Calculated properties

[HSE] zinc-blende GaAs (F-43m), Si on Ga's site next to interstitial H, charge +1, spin 1/2, about C3v symmetry, nucleus: As with 1 H at 1.86 Å and 3 Ga at 2.43 Å, with the most spin (remark: this charge is never the stable one; the isotropic part lacks core polarization; in a test radical the isotropic part was over 25% off the all-electron value): isotropic ⁷⁵As hyperfine coupling a = 160 MHz, axial ⁷⁵As hyperfine coupling b (A∥ = a + 2b) = 192 MHz